Computed values

## hydrogenated amorphous SiCN with 39 atomic percent hydrogen (simulated as Si36N22C28H54), one CO molecule, guest in the most stable position of one cell, its centre 2.96 Å from the nearest atom of the empty glass, nearest guest–host pair C–H at 2.66 Å
rev-vdW-DF2 on r2SCAN+rVV10 geometries results
remark: not checked against measurements; the glass is a bond-switching model; for the intact gas, which may also react with the glass
incorporation energy E_inc (free-gas reference, negative means bound): -0.38 eV

## WN [Pm-3m], Zn on W's site
RPBE on r2SCAN geometries results
remark: not checked against measurements
dissolution energy of Zn with elemental bulk Zn and W as reference states: 2.68 eV

## titanium disilicide [Fddd], W interstitial defect
optB86b-vdW on r2SCAN geometries results
remark: not checked against measurements; it pushes an atom of Ti off its site
W defect formation energy (reference: elemental bulk W): 3.13 eV

## an extra Ru atom in amorphous sp²-bonded BN, charge 0, mean over cells' lowest sites
r2SCAN+rVV10 on r2SCAN geometries results
remark: not checked against measurements; the glass is a bond-switching model; the glass settled further in some cells
formation energy in the Ru-rich limit (bulk Ru reference): 2.33 eV
E_sol vs. isolated Ru atom: -4.34 eV

## titanium monoaluminide [P4/mmm], carbon trapped by the aluminum vacancy, C neighbouring 4 Ti and 1 Al, vacancy creation included, C from CH4 precursor giving off H2, Al removed to its elemental phase
RPBE on rescaled r2SCAN geometries results
remark: not checked against measurements; run without spin, though r2SCAN would give the crystal moments
E_sol (no ZPE): 3.30 eV
energy of dissolution (r2SCAN ZPVE included): 2.76 eV

## amorphous SiOCN with 11% H (modelled as Si40O40N18C10H14), one NO molecule, at one cell's lowest site, centred 3.13 Å from the nearest atom of the undisturbed glass, closest contact N to H 2.80 Å
r2SCAN+rVV10 results
remark: not checked against measurements; the glass is a bond-switching model; the search can miss sites where the gas takes an electron or reacts
incorporation energy E_inc (free-gas reference, negative means bound): -0.38 eV
solution-energy zero-point correction ΔE_ZPE: 0.02 eV

## added gallium atom in borosilicate glass with B:Si = 4:15, charge state q = +2, electron chemical potential at midgap, average over the cells' most stable sites
r2SCAN+rVV10 on r2SCAN geometries results
remark: not checked against measurements; the glass is a bond-switching model
formation energy in the Ga-rich limit (bulk Ga reference): 4.28 eV
E_sol vs. isolated Ga atom: 1.25 eV

## Nb4N3 [I4/mmm], Ru on N's site, the lowest of the inequivalent sites
PBEsol on r2SCAN geometries results
remark: not checked against measurements
solution energy of Ru relative to bulk Ru and N2: 7.48 eV

## amorphous-phase Si4O5N2, one NH3 molecule, guest in the most stable position of one cell, its centre 2.17 Å from the nearest atom of the empty glass, nearest guest–host pair N–Si at 1.98 Å
PBE0-D3(BJ) on r2SCAN+rVV10 geometries results
remark: not checked against measurements; a learned potential made the glass
incorporation energy E_inc (free-gas reference, negative means bound): -1.03 eV

## TaSi2 [P6222], W on Si's site, rich limits set by the pure elements or spontaneous vacancies, ignoring other compounds
RPBE on r2SCAN geometries results
remark: not checked against measurements
dissolution energy of W from bulk W (Ta-rich): 1.77 eV
dissolution energy of W from bulk W (Si-rich): 2.44 eV

## an extra Mg atom in hydrogenated amorphous silicon carbide (SiC:H) with 42% H, charge +1, Fermi level at mid-gap, mean over cells' lowest sites
PBEsol on r2SCAN geometries results
remark: not checked against measurements; the glass is a bond-switching model; charge or spin leaves the guest in some cells
formation energy in the Mg-rich limit (bulk Mg reference): 1.94 eV
E_sol vs. isolated Mg atom: 0.22 eV

## ZrN [Fm-3m], Cu on Zr's site
r2SCAN meta-GGA results
remark: not checked against measurements
dissolution energy of Cu with elemental bulk Cu and Zr as reference states: 3.98 eV